Compound; Case; Theory; Remark; ⁷¹Ga quadrupolar coupling constant C_Q [MHz]
amorphous InGaZnO4 cooled from the melt at 270 K/ps; "Ga atom (bonded to 4 O; 3.25 Å from the defect) at an O vacancy holding two H (charge 0; as two H on metals; the missing O was bonded to 2 In, 1 Ga and 1 Zn; nearest metals Ga at 1.8 Å, In at 2.2 Å, In at 2.3 Å, Zn at 2.3 Å and In at 3.6 Å)"; HSE06 on r2SCAN geometries; "such values missed their lab check; a learned potential made the glass"; 16.9